Simulation summary

Calculations on gaseous ReEt(CO)5 with PBE0-D3(BJ) yield a shortest Re–C bond distance between the central atom and a ligand of 1.962 angstrom, a r_max(Re–C), central atom to ligand of 2.292 angstrom, a q(Re) of the central atom, IAO of 0.48 e and a Bader charge of the central Re atom of 1.33 e.
With PBE0-D3(BJ), we obtain for gaseous ReCp(CO)2(CNMe) (CNMe: methyl isocyanide) a shortest Re–C bond distance between the central atom and a ligand of 1.898 angstrom, a r_max(Re–C), central atom to ligand of 2.310 angstrom, a q(Re) of the central atom, IAO of 0.57 e and a Bader charge of the central Re atom of 1.21 e.